Boltzmann equation in PET-MAD, on a structure that the potential relaxed and DFT didn't run on CaSiTeO6 (P312), temperature: 300 finished: direction-averaged lattice thermal conductivity at 300 K from the phonon BTE with a machine-learning interatomic potential = 13.84 W/(m·K), largest eigenvalue of the κl tensor at 300 K (MLIP + BTE) = 17.43 W/(m·K), smallest eigenvalue of κ_lat (ML potential, phonon BTE, T = 300 K) = 6.66 W/(m·K), lattice thermal conductivity anisotropy ratio κ_max/κ_min at 300 K (BTE, machine-learned potential) = 2.62, Tr(κL)/3 of the isotope-pure crystal at 300 K from the phonon Boltzmann equation with an ML interatomic potential = 14.16 W/(m·K), average fractional linewidth Γ/ω at T = 300 K from the phonon BTE with an ML potential = 0.84 %
Boltzmann equation in PET-OMat, on a structure that the potential relaxed and DFT didn't run on triclinic ferric vanadate (P-1), temperature: 300 (remark: without scattering by spins) finished: direction-averaged lattice thermal conductivity at 300 K from the phonon BTE with a machine-learning interatomic potential = 3.76 W/(m·K), largest eigenvalue of the κl tensor at 300 K (MLIP + BTE) = 4.48 W/(m·K), smallest eigenvalue of κ_lat (ML potential, phonon BTE, T = 300 K) = 3.21 W/(m·K), lattice thermal conductivity anisotropy ratio κ_max/κ_min at 300 K (BTE, machine-learned potential) = 1.40, Tr(κL)/3 of the isotope-pure crystal at 300 K from the phonon Boltzmann equation with an ML interatomic potential = 3.76 W/(m·K), lattice thermal conductivity along the a axis at 300 K from the Boltzmann transport equation with a machine learning interatomic potential = 4.32 W/(m·K)